Calculated properties

Cd4Mg2S4SeTe (#8) was studied in DFT-r2SCAN, where its m_e* equals 0.17 m₀.
K3Ag3SbAs (R3m) was studied in DFT-PBEsol, where its bulk modulus B_0 equals 24 GPa.